Calculated properties

At the transition-state theory on HSE06-D3(BJ)//r²SCAN+rVV10 level, the reaction O-H* + HfCp(NMe2)3 → O-Hf(C5H5)(NMe2)2* + HNMe2 (HfCp(NMe2)3 = (cyclopentadienyl)tris(dimethylamido)hafnium) at a full inhibitor layer of butylphosphonic acid (bound by BuPO3H2 + OH* → PC4H10O3* + H2O; 3.4 per nm²) on amorphous SiO2 surface with an OH density of 4.1 nm⁻² (lateral cell area 1.45 nm², under 10 Pa of gas) (remark: not checked against measurements; from a constrained structure, not a true saddle; one patch of a glass that a learned potential made; the separated products may be too high; the slab has a lower form; the true top may be higher; with estimated vibrations) shows a log10 of the net rate per site in s⁻¹, ignoring competing reactions (150 °C) of -29.4, a log10 of the net rate per site in s⁻¹, ignoring competing reactions (250 °C) of -24.7 and a log10 of the net rate per site in s⁻¹, ignoring competing reactions (350 °C) of -21.6.